Calculated properties

Compound; Functional; Result
GaP (110) (F-43m)/PdS (101) (P42/m) heterostructure, fit 2; r²SCAN+rVV10 with HSE06 band edges; "valence band discontinuity ΔE_v (positive if higher in GaP) 0.146 eV; conduction band discontinuity ΔE_c (positive if higher in GaP) 1.48 eV"
I41/amd YPO4(100) on I4/mcm TlInTe2(110); r²SCAN+rVV10 with HSE06 band edges; "valence band discontinuity ΔE_v (positive if higher in YPO4) -4.10 eV; conduction band discontinuity ΔE_c (positive if higher in YPO4) 2.85 eV"
RbN3 (112) (I4/mcm)/SrCuAs (10-12) (P63/mmc) heterostructure; r²SCAN+rVV10 with HSE06 band edges; "valence band discontinuity ΔE_v (positive if higher in RbN3) -4.01 eV; conduction band discontinuity ΔE_c (positive if higher in RbN3) 1.02 eV"
Li2S (110) (Fm-3m)/InP (100) (F-43m) heterostructure, fit 4; r²SCAN+rVV10 with HSE06 band edges; "valence band discontinuity ΔE_v (positive if higher in Li2S) -1.61 eV; conduction band discontinuity ΔE_c (positive if higher in Li2S) 1.33 eV"